[RPA@PBEsol] VS (F-43m) (remark: doubtful: it includes the strain energy of another functional's geometry): E_form = -0.7 eV per atom; vs observed: VS (phase not stated): formation enthalpy = -188 kJ/mol (298 K)
[MACE-MPA-0 (machine-learned potential)] HfCuSiAs (P4/nmm): E_form = -0.5 eV per atom
[r2SCAN+D3(BJ)] SeO₂Cl₂ (Fdd2): E_form = -0.4 eV per atom
[DFT-LDA] Sb6S2Te7 (C2/m) (remark: doubtful: it includes the strain energy of another functional's geometry): E_form = -0.2 eV per atom
[SCAN] Cs₅AuO₂Se (P4/mmm) (remark: doubtful: it includes the strain energy of another functional's geometry): E_form = -1.2 eV per atom
[vdW-DF-cx] Ti₂TaW₆ (C2/m) (remark: doubtful: it includes the strain energy of another functional's geometry): E_form = -0.1 eV per atom
[PET-OMat-S (machine-learned potential)] LuInCu₂Te₄ (P2/m): E_form = -0.5 eV per atom
[PET-MAD-S 1.6 (machine-learned potential)] Li₂TcF₆ (P3̄m1): E_form = -2.5 eV per atom